Relaxed structures from a DFT study of a C vacancy near the interface of SiO2 on the polar faces of 4H-SiC (model 3)

They can include metastable forms and reference structures, such as a clean host or a free molecule. Learned potentials proposed many of the starting structures, and made any amorphous part.

A periodic cell (C90H8O62Si119, charge +4), relaxed in r2SCAN:
279
Lattice="11.0972 0 0 -0.4268 11.089 0 -0.2774 0.1456 26.3739" pbc="T T T"
C 7.169 3.735 0.643
C 4.147 4.511 0.589
C 3.312 7.503 0.559
C 5.565 9.74 0.584
C 0.058 0.065 0.722
C 5.063 1.536 0.668
C 1.99 2.2 0.734
C 10.122 2.994 0.702
C 1.172 5.227 0.719
C 6.352 6.729 0.709
C 9.32 5.984 0.769
C 0.363 8.181 0.769
C 8.557 9.047 0.773
C 2.432 10.426 0.803
Si 3.743 2.782 1.225
Si 2.889 5.756 1.245
Si 5.057 7.978 1.242
Si 9.856 1.267 1.327
Si 6.719 2.055 1.338
Si 0.748 3.507 1.319
Si 8.869 4.259 1.299
Si 5.868 4.998 1.274
Si -0.08 6.467 1.346
Si 8.056 7.236 1.319
Si 2.058 8.666 1.345
Si 4.206 10.906 1.251
Si 10.271 9.454 1.396
Si 7.221 10.261 1.353
Si 1.658 0.564 1.606
C 3.749 2.775 3.147
C 5.043 7.97 3.148
C 9.749 1.284 3.203
C 6.754 2.03 3.195
C 0.767 3.509 3.209
C 8.877 4.248 3.192
C 5.888 4.996 3.163
C 2.908 5.747 3.155
C -0.073 6.472 3.231
C 8.043 7.235 3.204
C 2.067 8.681 3.235
C 7.195 10.186 3.215
C 4.195 10.904 3.168
C 10.206 9.44 3.268
C 1.639 0.556 3.392
Si 6.318 0.306 3.84
Si 8.463 2.532 3.833
Si 5.453 3.282 3.805
Si 2.482 4.02 3.81
Si 10.587 4.753 3.844
Si 7.601 5.494 3.815
Si 4.609 6.239 3.797
Si 6.748 8.446 3.821
Si 3.768 9.183 3.833
Si 3.371 1.062 3.869
Si 0.347 1.81 3.901
Si 1.634 6.959 3.852
Si 9.752 7.708 3.863
Si 0.796 9.897 3.933
Si 8.906 10.655 3.872
C 6.324 0.304 5.727
C 8.46 2.523 5.724
C 5.466 3.269 5.703
C 2.485 4.012 5.715
C 10.595 4.75 5.738
C 7.602 5.488 5.713
C 4.612 6.232 5.7
C 1.635 6.963 5.746
C 6.745 8.441 5.719
C 3.765 9.184 5.733
C 3.354 1.055 5.756
C 0.344 1.798 5.776
C 9.743 7.706 5.754
C 0.786 9.912 5.805
C 8.892 10.656 5.756
Si 6.746 2.031 6.339
Si 8.888 4.256 6.346
Si 5.891 4.998 6.332
Si 1.637 0.561 6.397
Si 9.737 1.294 6.377
Si 3.765 2.783 6.357
Si 0.782 3.526 6.375
Si 2.915 5.732 6.358
Si -0.069 6.474 6.377
Si 8.033 7.211 6.354
Si 5.039 7.946 6.354
Si 2.069 8.677 6.397
Si 10.17 9.422 6.406
Si 7.179 10.156 6.362
Si 4.195 10.9 6.372
C 6.737 2.029 8.222
C 3.751 2.784 8.24
C 8.889 4.261 8.229
C 5.879 4.998 8.222
C 8.031 7.215 8.241
C 5.028 7.944 8.246
C 1.624 0.566 8.291
C 9.734 1.29 8.253
C 0.78 3.525 8.265
C 2.902 5.736 8.252
C -0.071 6.487 8.269
C 2.055 8.686 8.288
C 10.164 9.43 8.297
C 7.174 10.149 8.25
C 4.181 10.901 8.255
Si 7.175 3.761 8.83
Si -0.086 0.065 8.933
Si 8.028 0.788 8.862
Si 5.023 1.541 8.869
Si 2.062 2.29 8.919
Si 10.168 3.011 8.874
Si 4.174 4.495 8.885
Si 1.204 5.248 8.911
Si 9.322 5.989 8.879
Si 6.33 6.72 8.866
Si 3.329 7.445 8.919
Si 0.353 8.203 8.946
Si 8.464 8.922 8.921
Si 5.464 9.662 8.883
Si 2.479 10.408 8.917
C 8.012 0.78 10.733
C 7.168 3.768 10.692
C 6.328 6.728 10.744
C -0.103 0.077 10.84
C 5.002 1.548 10.751
C 2.056 2.302 10.824
C 10.159 3.004 10.752
C 4.154 4.503 10.778
C 1.186 5.255 10.809
C 9.329 5.998 10.764
C 3.308 7.446 10.828
C 8.466 8.917 10.834
C 5.452 9.661 10.767
C 2.465 10.42 10.808
C 0.347 8.223 10.864
Si 6.725 2.041 11.292
Si 8.879 4.266 11.316
Si 5.877 5.005 11.317
Si 9.669 1.31 11.441
Si 0.744 3.535 11.424
Si 5.026 7.935 11.404
Si 7.156 10.153 11.402
Si 4.176 10.909 11.402
Si 1.612 0.578 11.452
Si 3.766 2.797 11.482
Si 2.876 5.721 11.489
Si -0.081 6.496 11.479
Si 8.026 7.176 11.451
Si 2.056 8.716 11.504
Si 10.153 9.454 11.53
C 6.726 2.01 13.099
C 8.913 4.264 13.13
C 5.866 5.001 13.131
C 1.616 0.603 13.327
C 0.718 3.532 13.295
C 5.035 7.891 13.272
C 7.149 10.119 13.272
C 4.201 10.897 13.279
C 9.621 1.311 13.359
C 2.87 5.69 13.44
C -0.054 6.5 13.394
C 8.039 7.12 13.373
C 2.089 8.739 13.428
C 3.804 2.794 13.456
C 10.162 9.473 13.482
Si 6.327 0.35 13.793
Si 3.365 1.036 13.941
Si 0.246 1.814 13.863
Si 8.28 2.679 13.884
Si 5.652 3.319 13.912
Si 10.513 4.773 13.905
Si 7.539 5.282 13.905
Si 4.633 6.154 13.888
Si 6.74 8.365 13.871
Si 9.72 7.701 14.042
Si 3.857 9.18 13.982
Si 8.781 10.676 14.023
Si 2.393 3.934 14.063
Si 1.656 7.021 14.057
Si 0.808 10.011 14.084
C 7.165 3.753 15.126
O 6.461 0.579 15.404
O 0.101 1.884 15.47
O 10.171 4.801 15.517
O 4.848 5.939 15.492
H 9.705 7.669 15.522
O 6.697 8.257 15.491
O 3.428 0.835 15.557
O 4.227 9.167 15.604
O 2.06 3.651 15.684
O 1.781 7.243 15.681
O 1 10.259 15.719
O 8.461 10.689 15.652
H 7.168 3.754 16.212
Si 1.028 2.661 16.543
Si 5.536 8.751 16.517
Si 7.111 11.104 16.474
Si 2.391 0.169 16.613
Si 10.482 4.872 17.106
Si 4.664 6.055 17.091
Si 1.824 6.773 17.237
O 6.289 9.96 17.297
O 1.719 1.459 17.352
O 0.517 5.922 17.445
O 7.91 1.198 17.499
O 0.02 3.444 17.531
O 3.126 5.869 17.483
O 5.167 7.543 17.519
O 5.45 4.871 17.835
O 2.678 10.499 17.83
O 9.277 5.423 18.036
O 1.786 7.832 18.456
Si 7.536 1.684 18.962
O 6.928 3.158 19.025
Si 5.621 4.093 19.234
Si 2.5 10.486 19.439
Si 9.568 6.18 19.467
O 10.459 7.551 19.47
O 4.369 3.145 19.64
O 6.54 0.64 19.726
Si 0.844 8.17 19.746
O 8.882 1.657 19.867
O 3.776 9.601 19.94
O 1.08 9.788 19.858
O 8.115 6.579 20.026
O 2.986 0.894 20.085
O 10.33 5.034 20.367
O 5.895 5.162 20.412
O 5.83 7.821 20.469
Si 3.741 2.153 20.762
Si 6.709 6.505 20.798
Si 4.712 8.848 21.015
O 1.296 7.593 21.204
Si 6.124 0.501 21.261
Si 9.051 1.68 21.434
O 4.959 1.509 21.666
O 5.537 10.078 21.745
O 2.846 2.991 21.799
O 10.062 0.549 21.919
Si 10.301 4.459 21.869
O 9.341 3.128 22.009
O 3.778 8.048 22.042
O 2.719 5.644 22.098
O 7.478 1.148 22.184
Si 2.415 7.223 22.305
O 7.042 6.405 22.39
O 0.624 4.085 22.509
Si 2.232 4.211 22.656
O 9.592 5.581 22.759
O 8.96 9.459 23.218
Si 8.201 5.991 23.421
Si 9.573 10.939 23.369
Si 7.375 1.04 23.931
O 2.007 7.56 23.879
O -0.11 11.134 24.082
O 2.678 4.171 24.233
O 8.882 0.634 24.272
O 8.593 7.209 24.383
Si 8.151 8.723 24.421
O 5.721 11.194 24.355
O 7.748 4.875 24.469
O 6.546 8.8 24.463
O 7.187 2.429 24.602
O 5.254 4.049 24.607
O 3.991 9.077 24.645
O 4.111 6.38 24.732
Si 3.193 7.704 25.021
Si 3.911 4.804 25.088
Si 5.379 9.751 25.082
Si 6.747 3.856 25.167
Si 0.859 0.435 25.54
O 1.397 2 25.695
O 8.684 9.411 25.771
O 1.766 10.573 25.755
H 4.805 1.68 25.944
H 9.888 3.143 25.978
H 0.841 5.369 25.993
H 6.102 6.869 25.987
H 0.079 8.34 26.045
H 9.082 6.143 26.054

A periodic cell (C90H8O62Si119, charge +2), relaxed in r2SCAN:
279
Lattice="11.0972 0 0 -0.4268 11.089 0 -0.2774 0.1456 26.3739" pbc="T T T"
C 3.31 7.485 0.55
C 7.191 3.71 0.65
C 4.163 4.49 0.578
C 5.555 9.723 0.601
C 5.091 1.522 0.679
C 10.127 2.991 0.737
C 1.172 5.22 0.726
C 6.351 6.712 0.72
C 0.007 0.086 0.778
C 1.986 2.2 0.757
C 9.319 5.973 0.781
C 0.34 8.183 0.765
C 8.526 9.049 0.793
C 2.393 10.428 0.776
O 8.061 0.795 0.958
Si 3.752 2.763 1.234
Si 2.895 5.736 1.246
Si 8.877 4.253 1.333
Si 5.881 4.977 1.282
Si 8.053 7.22 1.331
Si 5.048 7.955 1.259
Si 2.046 8.662 1.331
Si 4.184 10.9 1.251
Si 9.821 1.29 1.378
Si 6.744 2.046 1.355
Si 0.751 3.505 1.353
Si -0.082 6.462 1.36
Si 10.25 9.453 1.415
Si 7.182 10.184 1.401
Si 1.642 0.561 1.626
C 9.742 1.286 3.233
C 6.749 2.025 3.201
C 3.745 2.767 3.151
C 0.763 3.507 3.23
C 8.874 4.244 3.212
C 5.887 4.984 3.166
C 2.907 5.735 3.152
C -0.077 6.467 3.237
C 8.037 7.229 3.21
C 5.035 7.958 3.155
C 2.058 8.675 3.221
C 7.178 10.172 3.235
C 4.179 10.894 3.164
C 10.192 9.432 3.276
C 1.632 0.551 3.405
Si 5.45 3.271 3.823
Si 2.479 4.012 3.827
Si 7.596 5.487 3.835
Si 4.605 6.225 3.809
Si 6.739 8.431 3.847
Si 3.757 9.174 3.842
Si 6.303 0.3 3.854
Si 3.362 1.055 3.885
Si 0.341 1.805 3.929
Si 8.455 2.529 3.866
Si 10.586 4.749 3.869
Si 1.633 6.952 3.857
Si 9.747 7.699 3.881
Si 0.789 9.889 3.942
Si 8.899 10.65 3.894
C 6.314 0.301 5.733
C 8.451 2.521 5.742
C 5.459 3.265 5.71
C 2.48 4.008 5.722
C 7.595 5.485 5.723
C 4.606 6.226 5.704
C 1.629 6.959 5.746
C 6.737 8.435 5.73
C 3.756 9.18 5.734
C 3.347 1.052 5.762
C 0.338 1.794 5.79
C 10.588 4.747 5.751
C 9.736 7.701 5.762
C 0.777 9.906 5.808
C 8.883 10.653 5.767
Si 5.882 4.995 6.348
Si 1.629 0.557 6.412
Si 9.729 1.292 6.397
Si 6.736 2.03 6.359
Si 3.757 2.781 6.372
Si 0.775 3.524 6.394
Si 8.88 4.256 6.367
Si 2.906 5.73 6.371
Si -0.077 6.473 6.392
Si 8.024 7.208 6.372
Si 5.028 7.943 6.368
Si 2.058 8.675 6.408
Si 10.161 9.419 6.42
Si 7.169 10.154 6.378
Si 4.184 10.898 6.385
C 6.732 2.025 8.231
C 3.747 2.779 8.246
C 8.884 4.257 8.239
C 5.875 4.994 8.228
C 8.026 7.211 8.248
C 1.619 0.56 8.296
C 9.729 1.287 8.261
C 0.776 3.521 8.273
C 2.898 5.732 8.257
C -0.076 6.483 8.275
C 5.023 7.94 8.251
C 2.05 8.681 8.292
C 10.158 9.426 8.301
C 7.169 10.147 8.256
C 4.175 10.897 8.259
Si 7.167 3.761 8.84
Si -0.095 0.064 8.938
Si 8.02 0.789 8.87
Si 5.015 1.543 8.876
Si 2.054 2.29 8.924
Si 10.159 3.012 8.883
Si 4.165 4.497 8.89
Si 1.195 5.247 8.917
Si 9.312 5.988 8.887
Si 6.32 6.72 8.872
Si 3.32 7.445 8.924
Si 8.455 8.922 8.927
Si 5.456 9.663 8.889
Si 2.47 10.407 8.921
Si 0.343 8.203 8.95
C 8.011 0.778 10.738
C 7.168 3.763 10.7
C 6.325 6.723 10.747
C -0.106 0.073 10.844
C 5.003 1.542 10.756
C 2.054 2.296 10.827
C 10.157 3.001 10.757
C 4.154 4.497 10.781
C 1.185 5.25 10.813
C 9.325 5.992 10.768
C 3.308 7.441 10.831
C 8.462 8.914 10.836
C 5.451 9.658 10.77
C 2.464 10.413 10.811
C 0.344 8.218 10.867
Si 6.729 2.03 11.29
Si 8.886 4.255 11.316
Si 5.881 4.994 11.315
Si 1.615 0.567 11.444
Si 9.675 1.301 11.434
Si 0.748 3.524 11.418
Si 8.03 7.168 11.444
Si 5.031 7.927 11.397
Si 7.162 10.146 11.396
Si 4.179 10.899 11.395
Si 3.769 2.787 11.473
Si 2.88 5.711 11.48
Si -0.079 6.487 11.469
Si 2.058 8.705 11.496
Si 10.156 9.445 11.521
C 6.722 2.011 13.1
C 8.909 4.266 13.136
C 5.86 5.001 13.132
C 1.613 0.599 13.325
C 0.716 3.53 13.297
C 5.033 7.896 13.271
C 7.145 10.124 13.272
C 4.196 10.896 13.276
C 9.62 1.312 13.36
C 2.869 5.691 13.44
C -0.06 6.497 13.389
C 8.03 7.124 13.373
C 2.084 8.734 13.429
C 3.798 2.793 13.454
C 10.157 9.471 13.483
Si 6.327 0.348 13.777
Si 0.247 1.806 13.848
Si 3.366 1.035 13.922
Si 8.29 2.667 13.867
Si 5.652 3.314 13.898
Si 10.517 4.768 13.888
Si 7.541 5.279 13.889
Si 4.635 6.155 13.868
Si 6.743 8.366 13.856
Si 2.396 3.928 14.047
Si 1.651 7.009 14.037
Si 9.719 7.694 14.025
Si 3.856 9.176 13.964
Si 8.784 10.675 14.007
Si 0.807 10.003 14.066
C 7.168 3.743 15.118
O 6.443 0.572 15.398
O 3.427 0.844 15.547
O 0.107 1.873 15.464
O 10.206 4.817 15.521
O 4.846 5.96 15.486
H 9.707 7.661 15.508
O 6.698 8.274 15.486
O 4.216 9.166 15.601
O 8.46 10.7 15.649
O 2.063 3.651 15.685
O 1.758 7.214 15.678
O 1.002 10.25 15.715
H 7.173 3.744 16.204
Si 1.034 2.654 16.526
Si 5.534 8.766 16.499
Si 7.103 11.107 16.452
Si 2.392 0.167 16.587
Si 10.505 4.867 17.101
Si 4.673 6.08 17.074
Si 1.831 6.765 17.227
O 1.72 1.45 17.349
O 6.286 9.97 17.297
O 7.89 1.205 17.491
O 0.026 3.432 17.529
O 0.541 5.903 17.508
O 3.142 5.881 17.496
O 5.173 7.563 17.521
O 5.469 4.905 17.834
O 2.695 10.501 17.81
O 9.3 5.424 18.045
O 1.8 7.847 18.438
Si 7.526 1.704 18.944
O 6.931 3.185 19.03
Si 5.632 4.132 19.226
Si 2.524 10.498 19.41
Si 9.602 6.203 19.455
O 10.476 7.585 19.469
O 4.377 3.188 19.641
O 6.525 0.68 19.734
Si 0.872 8.185 19.729
O 8.878 1.692 19.847
O 3.8 9.619 19.936
O 1.111 9.801 19.856
O 3.005 0.911 20.047
O 8.151 6.594 20.036
O 10.382 5.088 20.381
O 5.913 5.201 20.409
O 5.884 7.87 20.493
Si 3.735 2.176 20.733
Si 6.743 6.534 20.802
Si 4.742 8.885 21.016
O 1.333 7.601 21.188
Si 6.119 0.559 21.276
Si 9.006 1.753 21.416
O 4.929 1.542 21.669
O 2.803 2.996 21.751
O 5.536 10.13 21.759
Si 10.327 4.509 21.877
O 9.973 0.621 21.983
O 9.335 3.2 21.979
O 3.813 8.059 22.032
O 2.754 5.644 22.072
O 7.451 1.245 22.165
Si 2.453 7.224 22.285
O 7.074 6.421 22.397
O 0.638 4.125 22.541
Si 2.254 4.219 22.643
O 9.624 5.625 22.782
O 8.767 9.551 23.243
Si 8.223 6.007 23.44
Si 9.265 11.076 23.453
O 2.051 7.526 23.865
Si 7.581 0.951 23.955
O -0.012 0.196 24.217
O 2.756 4.146 24.198
O 8.612 7.239 24.401
Si 8.063 8.719 24.445
O 5.864 11.162 24.403
O 7.761 4.867 24.458
O 6.459 8.68 24.489
O 5.323 3.945 24.623
O 7.454 2.366 24.658
O 4.163 6.349 24.725
O 3.967 9.095 24.661
Si 3.227 7.674 25.02
Si 3.984 4.761 25.082
Si 5.378 9.735 25.105
Si 6.834 3.781 25.176
Si 0.748 0.487 25.595
O 1.332 2.036 25.716
O 1.658 10.607 25.73
O 8.54 9.519 25.762
H 4.83 1.675 25.955
H 9.892 3.143 26.014
H 0.833 5.35 26.001
H 6.099 6.852 25.999
H 0.048 8.338 26.041
H 9.081 6.116 26.068

A periodic cell (C90H8O62Si119), relaxed in r2SCAN:
279
Lattice="11.0972 0 0 -0.4268 11.089 0 -0.2774 0.1456 26.3739" pbc="T T T"
C 3.31 7.462 0.543
C 4.152 4.473 0.601
C 8.531 8.791 0.622
C 5.491 9.707 0.576
C 5.104 1.532 0.725
C 7.173 3.739 0.702
C 1.18 5.206 0.744
C 0.354 8.149 0.726
C 2.362 10.436 0.744
C 11.052 0.09 0.752
C 1.989 2.203 0.818
C 10.149 3.004 0.775
C 9.325 5.916 0.826
C 6.336 6.695 0.751
Si 7.274 10.17 1.037
O 8.081 1.028 1.198
Si 2.896 5.729 1.249
Si 5.045 7.965 1.242
Si 4.18 10.894 1.233
Si 3.755 2.754 1.272
Si 5.868 4.977 1.303
Si 2.042 8.655 1.289
Si 10.185 9.394 1.273
Si 9.792 1.327 1.415
Si 6.748 2.09 1.429
Si 0.754 3.507 1.388
Si 8.873 4.23 1.364
Si -0.084 6.441 1.358
Si 8.055 7.155 1.357
Si 1.604 0.537 1.615
C 5.025 7.958 3.15
C 7.199 10.17 3.086
C 3.736 2.767 3.187
C 8.866 4.233 3.248
C 5.87 4.98 3.196
C 2.904 5.734 3.164
C -0.081 6.46 3.241
C 8.025 7.196 3.231
C 2.05 8.673 3.198
C 10.164 9.413 3.193
C 4.167 10.892 3.157
C 9.761 1.298 3.274
C 6.72 2.052 3.268
C 0.759 3.511 3.265
C 1.619 0.542 3.402
Si 6.325 0.279 3.792
Si 2.474 4.013 3.84
Si 4.602 6.233 3.81
Si 1.627 6.953 3.844
Si 6.747 8.457 3.783
Si 3.75 9.174 3.82
Si 8.878 10.637 3.828
Si 3.354 1.044 3.877
Si 0.341 1.801 3.943
Si 8.448 2.521 3.89
Si 5.432 3.273 3.861
Si 10.576 4.746 3.879
Si 7.582 5.475 3.851
Si 9.732 7.696 3.853
Si 0.759 9.875 3.893
C 6.314 0.288 5.707
C 5.445 3.267 5.745
C 2.473 4.009 5.74
C 7.582 5.477 5.743
C 4.598 6.227 5.713
C 1.622 6.958 5.743
C 6.731 8.441 5.702
C 3.744 9.177 5.725
C 8.875 10.644 5.737
C 3.338 1.047 5.764
C 0.338 1.793 5.807
C 8.446 2.518 5.766
C 10.579 4.747 5.767
C 9.729 7.699 5.75
C 0.76 9.898 5.782
Si 6.727 2.018 6.35
Si 5.025 7.948 6.347
Si 1.621 0.548 6.4
Si 9.723 1.279 6.385
Si 3.745 2.777 6.377
Si 0.768 3.523 6.398
Si 8.87 4.252 6.374
Si 5.87 4.995 6.358
Si 2.899 5.733 6.369
Si -0.086 6.475 6.382
Si 8.012 7.211 6.351
Si 2.046 8.675 6.388
Si 10.148 9.416 6.395
Si 7.165 10.149 6.352
Si 4.184 10.893 6.364
C 6.723 2.018 8.233
C 8.875 4.254 8.249
C 5.865 4.993 8.241
C 8.017 7.211 8.241
C 5.018 7.941 8.244
C 7.163 10.145 8.246
C 1.612 0.553 8.294
C 9.722 1.28 8.26
C 3.735 2.775 8.256
C 0.767 3.52 8.283
C 2.888 5.731 8.262
C -0.084 6.482 8.275
C 2.041 8.681 8.284
C 10.15 9.424 8.291
C 4.171 10.894 8.252
Si 7.156 3.757 8.839
Si 10.994 0.058 8.929
Si 8.012 0.783 8.862
Si 5.006 1.537 8.872
Si 2.043 2.284 8.922
Si 10.15 3.006 8.88
Si 4.154 4.495 8.891
Si 1.185 5.247 8.916
Si 9.303 5.988 8.882
Si 6.312 6.721 8.866
Si 3.313 7.446 8.914
Si 0.334 8.202 8.94
Si 8.447 8.921 8.914
Si 5.452 9.662 8.878
Si 2.465 10.404 8.911
C 8.002 0.774 10.736
C 7.159 3.76 10.703
C 6.317 6.722 10.747
C -0.114 0.069 10.841
C 4.994 1.539 10.756
C 2.043 2.293 10.83
C 10.147 2.998 10.759
C 4.144 4.495 10.786
C 1.176 5.25 10.817
C 9.317 5.991 10.769
C 3.3 7.44 10.828
C 8.454 8.912 10.832
C 5.444 9.655 10.767
C 2.457 10.411 10.807
C 0.336 8.216 10.864
Si 6.721 2.026 11.287
Si 8.877 4.253 11.314
Si 5.872 4.993 11.314
Si 1.606 0.564 11.44
Si 9.666 1.297 11.43
Si 0.738 3.523 11.418
Si 8.021 7.167 11.441
Si 5.023 7.925 11.395
Si 7.153 10.144 11.392
Si 4.172 10.897 11.39
Si 3.759 2.784 11.471
Si 2.872 5.711 11.481
Si -0.088 6.485 11.47
Si 2.05 8.704 11.49
Si 10.146 9.443 11.515
C 6.713 2.009 13.097
C 8.9 4.265 13.137
C 5.852 4.998 13.132
C 1.602 0.598 13.322
C 0.705 3.53 13.3
C 5.024 7.892 13.272
C 7.136 10.121 13.27
C 4.189 10.895 13.273
C 9.61 1.31 13.356
C 2.864 5.689 13.447
C -0.068 6.496 13.395
C 8.022 7.122 13.372
C 2.076 8.733 13.425
C 3.789 2.789 13.455
C 10.146 9.47 13.479
Si 6.319 0.346 13.779
Si 0.237 1.805 13.846
Si 3.356 1.03 13.921
Si 8.28 2.665 13.866
Si 5.644 3.31 13.897
Si 10.504 4.767 13.9
Si 7.532 5.276 13.89
Si 4.631 6.15 13.881
Si 6.734 8.364 13.856
Si 2.386 3.925 14.048
Si 1.646 7.01 14.041
Si 9.71 7.694 14.024
Si 3.849 9.176 13.962
Si 8.773 10.674 14.008
Si 0.797 10.001 14.061
C 7.159 3.739 15.118
O 6.44 0.578 15.396
O 3.414 0.832 15.543
O 0.089 1.877 15.46
O 10.178 4.815 15.532
O 4.857 5.946 15.497
H 9.695 7.665 15.508
O 6.689 8.268 15.484
O 4.214 9.173 15.594
O 8.449 10.703 15.645
O 2.053 3.643 15.683
O 1.768 7.227 15.677
O 0.984 10.248 15.707
H 7.163 3.734 16.204
Si 1.018 2.651 16.527
Si 5.529 8.773 16.499
Si 7.101 11.128 16.466
Si 2.379 0.157 16.588
Si 10.489 4.869 17.119
Si 4.683 6.075 17.094
Si 1.836 6.761 17.226
O 1.704 1.444 17.336
O 6.285 9.975 17.287
O 7.898 1.222 17.488
O 0.016 3.43 17.528
O 0.545 5.894 17.474
O 3.143 5.867 17.48
O 5.157 7.573 17.514
O 2.671 10.48 17.8
O 5.484 4.932 17.883
O 9.309 5.427 18.083
O 1.802 7.832 18.437
Si 7.551 1.701 18.973
O 6.978 3.206 19.016
Si 5.675 4.129 19.27
Si 2.522 10.5 19.412
Si 9.587 6.195 19.515
O 10.491 7.561 19.478
O 6.463 0.713 19.672
O 4.406 3.192 19.655
Si 0.884 8.167 19.743
O 8.923 1.662 19.838
O 3.795 9.622 19.92
O 1.114 9.783 19.856
O 2.965 0.933 19.987
O 8.14 6.629 20.061
O 10.323 5.085 20.458
O 5.961 5.184 20.464
O 5.854 7.844 20.484
Si 3.724 2.164 20.724
Si 6.746 6.548 20.865
Si 4.762 8.918 21.011
O 1.356 7.564 21.181
Si 6.161 0.616 21.272
Si 8.947 1.656 21.445
O 4.86 1.476 21.651
O 2.761 3 21.71
O 5.593 10.147 21.688
O 9.771 0.378 22.003
O 7.408 1.397 21.985
O 9.485 3.066 22.009
Si 10.289 4.48 21.959
O 2.835 5.634 22.048
O 3.809 8.098 22.02
Si 2.491 7.205 22.277
O 7.078 6.495 22.455
O 0.655 4.239 22.58
Si 2.269 4.231 22.631
O 9.546 5.583 22.866
Si 8.183 6.08 23.563
Si 9.183 11.131 23.594
O 2.063 7.453 23.856
O 9.122 9.581 24.066
O -0.067 0.616 24.175
O 2.769 4.128 24.183
O 5.591 11.187 24.284
Si 7.549 0.718 24.515
O 7.689 4.852 24.48
O 8.54 7.256 24.592
O 6.543 8.765 24.646
O 3.964 9.011 24.606
O 5.304 3.869 24.672
O 4.184 6.297 24.737
O 7.415 2.292 24.824
Si 3.24 7.616 25.014
Si 3.986 4.713 25.099
Si 8.12 8.766 25.089
Si 5.319 9.756 25.071
Si 6.822 3.735 25.224
Si 0.707 0.608 25.569
O 1.597 10.679 25.7
O 1.347 2.123 25.774
O 7.512 10.885 25.807
H 4.858 1.707 26.001
H 0.837 5.318 26.02
H 6.106 6.828 26.031
H 0.08 8.255 26.001
H 9.902 3.152 26.052
H 9.062 6.066 26.112
